DFT results

At the BSE on r²SCAN level, CaAl3(NO2)F12 (R-3m, No. 166) shows a linear dichroism at the N 1s absorption edge of 23.15 Mb and a BSE core-exciton binding energy of the first N K-edge peak of 10.2 eV.
According to BSE on r²SCAN, HfNH (R-3m) has a linear dichroism at the N 1s absorption edge of 1.94 Mb and a BSE core-exciton binding energy of the first N K-edge peak of -0.2 eV.